[HSE06 hybrid DFT] N on O's site in amorphous InGaZnO4 (cooled at 270 K/ps), at an O site originally bonded to Ga at 1.84 Å, Zn at 2.05 Å, In at 2.14 Å, Zn at 2.18 Å (remark: a learned potential made the glass; not checked against measurements, and a related check on crystals missed; a single hole may be bound too weakly; one site in one model): effective two-electron correlation energy (U_eff) = 0.21 eV